* aqueous [Cd(C2H7O7P2)(H2O)4]⁺, octahedral, singlet, ligand bound by 1 alcohol OH and 1 phosphoryl O, protonated at coordinated alcohol O and phosphoryl O ×3; ligand, in any protonation state: 1-hydroxyethane-1,1-diphosphonate: B3LYP-D4/C-PCM with 12 explicit outer waters Cd–O(ligand phosphoryl) bond distance (mean) 2.274 Å, average bond distance between Cd and the ligand's alcohol OH group 2.417 Å, ⟨r(Cd–OH2)⟩ 2.336 Å, number of solute–H···OH₂ hydrogen bonds to the outer waters 9, number of H-bonds accepted by the solute from the outer waters 5